Calculated properties

6R-lead iodide (carriers: electrons) was studied in PBEsol, with HSE06's band energies, where its acoustic-phonon resistivity fraction ρ$_{ac}$/ρ$_{tot}$ for electrons equals 0.0 % and its HSE06 electron DOS effective mass equals 0.62 m0.